Within r²SCAN, an O atom (bonded to 2 Ga and 1 Zn; 2.57 Å from the defect) at an O vacancy holding one H (charge +1; as H on metal; the missing O was bonded to 1 Ga and 2 Zn; nearest metals Ga at 1.7 Å, Zn at 2.0 Å, Ga at 3.0 Å, Zn at 3.1 Å and Ga at 3.7 Å) in low-density amorphous structure of InGaZnO4 at 5.53 grams per cubic centimetre (remark: such values missed their lab check; a learned potential made the glass; the sign means little, as η is near 1) is found to have a ¹⁷O quadrupole coupling C_Q (eQV_zz/h) of -4.33 MHz and a quadrupolar asymmetry parameter ηQ of 0.97.